Computed values

DFT-PBEsol gives rhombohedral WMn in R$\bar{3}$m, rhombohedral (remark: not the ground state; doubtful: it includes the strain energy of another functional's geometry) an enthalpy of formation of 0.39 eV per atom.

DFT-r2SCAN predicts that rhombohedral TaNb$_2$N$_3$ in R32, rhombohedral has an enthalpy of formation of -1.37 eV per atom.

PET-OMAD-S (machine-learned potential) predicts that Al2NAs in P-4m2 has an enthalpy of formation of -0.61 eV per atom.

DFT-PBEsol gives tetragonal Ba$_2$MnFeO$_6$ in P4/mmm, tetragonal an enthalpy of formation of -2.11 eV per atom.

DFT (LDA) gives trigonal ordered InSe$_{0.75}$S$_{0.25}$ in P3m1, trigonal an enthalpy of formation of -0.50 eV per atom.

DFT-PBE predicts that tetragonal Ni$_4$AgCuSn$_2$ in P4/mmm, tetragonal (remark: doubtful: it includes the strain energy of another functional's geometry) has an enthalpy of formation of -0.07 eV per atom.

DFT-PBEsol predicts that hexagonal Na$_2$Be$_3$S$_4$ in P$\bar{6}$m2, hexagonal has an enthalpy of formation of -0.94 eV per atom.

DFT-PBE predicts that tetragonal ordered Sc$_{0.75}$Ga$_{0.25}$N in P4/mmm, tetragonal has an enthalpy of formation of -1.38 eV per atom.

TPSS predicts that WMoP3N in Cm (remark: doubtful: it includes the strain energy of another functional's geometry) has an enthalpy of formation of -0.25 eV per atom.

PBE+U gives monoclinic GdCuS$_2$ in P2$_1$/c, monoclinic an enthalpy of formation of -1.61 eV per atom.

DFT-PBE predicts that LiCo6Pb4 in R-3m has an enthalpy of formation of 0.34 eV per atom.

DFT-PBEsol gives trigonal HfMoN$_2$ in P$\bar{3}$m1, trigonal an enthalpy of formation of -1.05 eV per atom.

DFT (LDA) predicts that trigonal ZrPt$_2$SeTe$_5$ in P3m1, trigonal (remark: doubtful: it includes the strain energy of another functional's geometry) has an enthalpy of formation of -0.59 eV per atom.

SevenNet-0 (machine-learned potential) gives tetragonal EuSrO$_2$ in P4/mmm, tetragonal an enthalpy of formation of -2.77 eV per atom.

DFT-PBE predicts that tetragonal LuCr$_4$Ge$_2$ in P4$_2$/mnm, tetragonal has an enthalpy of formation of -0.09 eV per atom.

PET-OMat-S (machine-learned potential) predicts that tetragonal HfNb$_3$ in P4/mmm, tetragonal has an enthalpy of formation of 0.05 eV per atom.

DFT (LDA) predicts that Hf3Pt in P63/mmc has an enthalpy of formation of -0.42 eV per atom.

SevenNet-l3i5 (machine-learned potential) predicts that hexagonal Co$_2$Pd in P$\bar{6}$m2, hexagonal has an enthalpy of formation of 0.05 eV per atom.

SevenNet-l3i5 (machine-learned potential) gives NaSeH in Pbcm an enthalpy of formation of -0.55 eV per atom. Experiment gives NaSeH (II, R-3m) a formation enthalpy of -27.8 kcal/mol.

DFT-PBEsol gives B-Ta$_2$O$_5$ (remark: doubtful: it includes the strain energy of another functional's geometry) an enthalpy of formation of -2.90 eV per atom. In the lab, Ta2O5 (phase not stated) shows a formation enthalpy of -2100 kJ/mol, or -3.1 eV/atom (298 K).

DFT-PBE gives orthorhombic IrCo$_2$ in Immm, orthorhombic an enthalpy of formation of 0.03 eV per atom.

RPBE+D3 gives Hg2ZnTe3 in C2 an enthalpy of formation of -0.16 eV per atom.

PET-OMat-S (machine-learned potential) gives Zn3S2Te in P3m1 an enthalpy of formation of -0.64 eV per atom.

DFT-PBEsol predicts that monoclinic TiSi$_2$O$_6$ in C2, monoclinic has an enthalpy of formation of -2.91 eV per atom.

DFT-PBE gives CaTiCo10 in P6/mmm (remark: doubtful) an enthalpy of formation of 0.07 eV per atom.

DFT-PBE predicts that Hf2ZrTiO8 in P2 has an enthalpy of formation of -3.37 eV per atom.

PBE+D3(BJ) gives trigonal PbTiN$_2$ in P3m1, trigonal an enthalpy of formation of -0.46 eV per atom.

DFT-PBEsol predicts that monoclinic In$_3$Ag$_5$O$_4$ in Cm, monoclinic has an enthalpy of formation of -0.23 eV per atom.

DFT-PBEsol gives tetragonal ThCu$_2$Ge$_2$ in P4/nmm, tetragonal an enthalpy of formation of -0.54 eV per atom.

DFT-PBE predicts that TaNbIr2 in P4/mmm (remark: doubtful: it includes the strain energy of another functional's geometry) has an enthalpy of formation of -0.55 eV per atom.

PET-MAD-S 1.6 (machine-learned potential) gives monoclinic Zn$_8$S$_2$Se$_3$Te$_3$ in Pm, monoclinic an enthalpy of formation of -0.76 eV per atom.

PET-OMat-S (machine-learned potential) gives rhombohedral HfSi$_4$C$_5$ in R3m, rhombohedral an enthalpy of formation of -0.13 eV per atom.